- SnGe2Si7 [P1], neutral Si vacancy (site 2 of 7), 30-atom cell, from the pure elements: HSE06 (remark: doubtful: it includes the strain energy of another functional's geometry) defect formation enthalpy ΔHf 2.66 eV
- CsClF2 [R-3m, rhombohedral], neutral vacancy on the chlorine sublattice, relative to the pure elements, supercell of 32 atoms: SevenNet-0 (machine-learned potential) defect formation enthalpy ΔHf 0.09 eV